* ordered Ga0.8Al0.2As0.2Sb0.8 in R3m: SevenNet-0 (machine-learned potential) K0 45 GPa
* CrWN in P4/nmm: hybrid DFT (HSE06) K0 362 GPa
* Al2Mo3Nb2Ta in C2: DFT (PBEsol) K0 206 GPa
* SnMgSe2 in R-3m: DFT (PBEsol) K0 60 GPa
* Sc3Pd2Ga in P4/mmm: DFT (PBEsol) K0 108 GPa
* Rb4H3I in Pm-3m: PET-OMAD-S (machine-learned potential) K0 14 GPa
* ordered Ba0.5Sr0.5CuAs in P-3m1: MACE-MPA-0 (machine-learned potential) K0 50 GPa
* ordered Mg0.125Cd0.5Hg0.375Se in P3m1: DFT (PBEsol) K0 51 GPa
* ordered Sn0.6Ge0.4S2 in P-3m1: rVV10 K0 38 GPa
* Pb2GeSi7 in Imm2: PET-OMAD-S (machine-learned potential) K0 66 GPa
* Hf3Pb in Cmcm: DFT (r2SCAN) K0 113 GPa
* Cu4AgTi in F-43m: PET-OMat-S (machine-learned potential) K0 132 GPa
* TiCr5 in C2/m: hybrid DFT (HSE06) K0 250 GPa
* BiCa2ScO6 in R3: SevenNet-0 (machine-learned potential) K0 118 GPa
* Sn2Ni2CaO7 in I4/mmm: rigid-ion Morse (force field) (remark: not the ground state) K0 159 GPa
* Mg5CaP4 in P-3m1: PET-MAD-S 1.6 (machine-learned potential) K0 61 GPa
* Ca4PAsI2 in P2/m: DFT (PBEsol) K0 35 GPa
* VTiHf2N in P4/mmm: SevenNet-0 (machine-learned potential) K0 149 GPa
* AgNaTe in P6_3/mmc: DFT (PBEsol) K0 31 GPa
* V3Ta2TiN6 in P3m1: DFT (PBEsol) K0 338 GPa
* ordered AlSi0.5Ge0.5Te3 in Cm: DFT (LDA) K0 30 GPa
* Cd2SrK2S4 in C2/m: PET-OMat-S+D3(BJ) (machine-learned potential) K0 28 GPa
* MgTiIrPt in I-4m2: DFT (PBEsol) K0 197 GPa
* HgPb4S3Se2 in I4mm: PET-OMat-S (machine-learned potential) K0 36 GPa
* NaKTeBr6 in P312: DFT (PBEsol) K0 9 GPa
* ordered In0.5Ga0.5As0.25Sb0.25P0.5 in Pm: PET-OMat-S (machine-learned potential) K0 54 GPa
* MgPdTe in F-43m: PET-MAD-S 1.6 (machine-learned potential) K0 76 GPa
* ordered Hg0.375Zn0.625S0.625Se0.375 in P3m1: DFT (PBEsol) K0 64 GPa
* ordered Sc0.5In0.25Al0.25N in R-3m: PET-OMAD-S (machine-learned potential) K0 204 GPa
* Cs5FrH2F4 in C2/m: DFT (PBEsol) K0 19 GPa
* SnInAg in Amm2: PET-OMat-S (machine-learned potential) (remark: doubtful: it relaxed to a cell whose proportions differ from the given one's by over 8%) K0 46 GPa
* IrNaS2 in R-3m: DFT (PBEsol) K0 75 GPa